DFT (r2SCAN) gives CsCl-type MgPd (111) (#221) (Pd termination above Mg and, on the other side, Mg termination above Pd) a mean surface energy of 1.46 J/m² and a mean tensile surface stress averaged over directions of 1.0 N/m. DFT (r2SCAN) gives Ba1 In4 Ir1 (101) (#51) (In termination above Ba and, on the other side, Ba termination above In) a mean surface energy of 0.86 J/m² and a mean tensile surface stress averaged over directions of 0.7 N/m.